First-principles data

## BSe, sheet, two layers, parallel, Se over Se
r²SCAN+D3(BJ) results
binding energy of the two layers: 0.204 J/m²

## SrH2S2, sheet, two layers, parallel, H over S
r²SCAN+D3(BJ) results
binding energy of the two layers: 0.236 J/m²

## silicon phosphide, 2D sheet, parallel bilayer, P-on-P stacking
DFT-LDA results
binding energy of the two layers: 0.072 J/m²

## Po2Bi2S, 2D sheet, 2L, θ = 180°, Po atop Po
PBEsol+D3 results
binding energy of the two layers: 0.315 J/m²

## nickel dioxide, 2D sheet, 180°-twisted bilayer, O-on-Ni stacking
rVV10 results
binding energy of the two layers: 0.389 J/m²